Calculated properties

At the r2SCAN+rVV10 level, neutral antisite Sr on the Na sublattice (Sr_Na) (site 1 of 2) in Na₂SrSnCl₆ (R3, #146) (30 atoms per supercell) shows a net spin moment of the cell of 1 μB and a largest spin moment on one atom of 0.388 μB.
At the PBEsol level, Al substituting for Pb (8-fold site) in Cs3RbCd2Pb2 (Pm) (1 in 8) shows a net spin moment of the cell of 1 μB and a largest spin moment on one atom of 0.143 μB.
According to LDA, a neutral Sc-site vacancy (V_Sc) (site 1 of 4) in ordered Sc₀.₆₂₅In₀.₂₅Al₀.₁₂₅N (C222, #21) (48 atoms per supercell) (remark: doubtful) has a net spin moment of the cell of 0.000 μB and a largest spin moment on one atom of 0.000 μB.
According to PBEsol, I at the S position (I_S) in ordered Na₀.₅Li₀.₅HS (C2, #5) (sublattice concentration 1/8) (remark: doubtful) has a net spin moment of the cell of 0.333 μB.
At the LDA level, a neutral H-site vacancy (V_H) in KSrRhH₆ (F-43m, #216) (36 atoms per supercell) shows a net spin moment of the cell of 1 μB and a largest spin moment on one atom of 0.323 μB.
At the rVV10 level, S at the Cl position (S_Cl) in ReCl₂Br₂ (Immm, #71) (sublattice concentration 1/12) shows a net spin moment of the cell of 1 μB and a largest spin moment on one atom of 0.853 μB.
At the r2SCAN level, a neutral Li interstitial (Liᵢ) in CaSb₂O₄ (C2/m, #12) (28 atoms per supercell) shows a net spin moment of the cell of 1 μB and a largest spin moment on one atom of 0.069 μB.
At the vdW-DF-cx level, V substituting for Zn (site 2 of 2) in 4H-ZnS (P63mc) (1 in 16) shows a net spin moment of the cell of 3 μB and a largest spin moment on one atom of 2.549 μB.